First-principles data

WC(101̄0) covered by body-centered cubic W(100) was studied in r2SCAN+rVV10, where its work of separation equals 5.87 J/m², its shortest distance across equals 2.03 Å and its contact potential equals -1.08 eV.
Within r2SCAN+rVV10, NiSi(001) covered by FePt(001) is found to have a work of separation of 4.26 J/m², a shortest distance across of 2.28 Å and a contact potential of -0.0271 eV.
Pnma Pt3Ge2(101) on Pm-3n Nb3Pt(100), fit 2 was studied in r2SCAN+rVV10, where its work of separation equals 4.01 J/m², its shortest distance across equals 2.55 Å and its contact potential equals 1.23 eV.
CuInSe₂(110) covered by HoAuSn(110) was studied in r2SCAN+rVV10, where its work of separation equals 1.48 J/m², its shortest distance across equals 2.58 Å and its interface dipole equals -0.665 eV.
TmAu(110) covered by Pt(111), coincidence cell 3 was studied in r2SCAN+rVV10, where its work of separation equals 4.45 J/m², its shortest distance across equals 2.67 Å and its contact potential equals 2.17 eV.
Within r2SCAN+rVV10, Bi₁₂SiO₂₀(110) covered by SrP(101̄0) is found to have a work of separation of 1.40 J/m², a shortest distance across of 2.33 Å and an interface dipole of -0.413 eV.
Within r2SCAN+rVV10, HfSe₃(001) covered by RuTe₂(110) is found to have a work of separation of 0.385 J/m², a shortest distance across of 2.61 Å and an interface dipole of -0.518 eV.
SrN₆(001) covered by Ga₂Te₅(121) was studied in r2SCAN+rVV10, where its work of separation equals 0.311 J/m², its shortest distance across equals 2.17 Å and its interface dipole equals 0.367 eV.
TaC(100) covered by PdCoO₂(011̄5), coincidence cell 2 was studied in r2SCAN+rVV10, where its work of separation equals 2.17 J/m², its shortest distance across equals 2.02 Å and its contact potential equals 0.615 eV.
Within r2SCAN+rVV10, BaTiF₆(101̄0) covered by ZrSiSe(001) (remark: this method failed a lab check: work of separation) is found to have a work of separation of 0.242 J/m².
ZnSiN₂(100) covered by Pt₂Si(100) was studied in r2SCAN+rVV10 (remark: this method failed a lab check: work of separation), where its work of separation equals 2.14 J/m².
Within r2SCAN+rVV10, P63/mmc Ta4AlC3(0001) on Fm-3m Cu(111) is found to have a work of separation of 4.32 J/m², a shortest distance across of 2.51 Å and a contact potential of 0.0121 eV.